## amorphous Al$_{2}$O$_{3}$ with 7.2×10¹⁴ OH/cm², reaction Mo(C6H6)2 → Mo(C6H6)* + C6H6 at a full inhibitor layer of bis(dimethylamino)dimethylsilane (bound by SiMe2(NMe2)2 + H* → SiC4H12N* + C2H7N; 1.8 per nm²), less one molecule per cell,, surface cell area 1.11 nm²
rev-vdW-DF2//r2SCAN+rVV10 results
remark: not checked against measurements; a structure isn't fully relaxed; from a constrained structure, not a true saddle; one patch of a glass that a learned potential made; the slab has a lower form; the true top may be higher
apparent barrier (transition state vs. separated reactants): 0.08 eV
ΔE‡ shift of the TS level by the inhibitor (inhibited − uninhibited, best site on each): -0.98 eV

## amorphous Si3N4 with 4.3 NH2 and 4.3 NH per nm², reaction N-H* + MoCl5 → N-MoCl4* + HCl at a full inhibitor layer of octylphosphonic acid (bound by OctPO3H2 + NH2* → PC8H18O3* + NH3; 4.3 per nm²), less one molecule per cell,, 1.16 nm² cell
HSE06-D3(BJ)//r2SCAN+rVV10 results
remark: not checked against measurements; a higher saddle may lie on the way; from a constrained structure, not a true saddle; its edge-sharing tetrahedra may be unusually reactive; one patch of a glass that a learned potential made; the reference layer relaxed to a lower form; the slab has a lower form
apparent barrier (transition state vs. separated reactants): 2.80 eV
E$_{a}$ from the adsorbed state: 3.46 eV
ΔE‡ shift of the TS level by the inhibitor (inhibited − uninhibited, best site on each): 4.06 eV